Computed values

Within BEEF-vdW, PdSnTi6 (P-3) is found to have a D(E) averaged from about 0.4 eV below to about 0.4 eV above EF of 1.236 states/eV per atom.
Within GGA-PBEsol, Ti3Ru3Si2Ge (P-6) is found to have a D(E) averaged from about 0.2 eV below to about 0.2 eV above EF of 0.669 states/eV per atom.
As4BGa4P (Imm2) was studied in GGA-PBEsol, where its formation enthalpy equals -0.16 eV per atom.
Within SevenNet-l3i5 (machine-learned potential), ordered Cd0.4Hg0.2Zn0.4Se (R3m) is found to have a formation enthalpy of -0.56 eV per atom.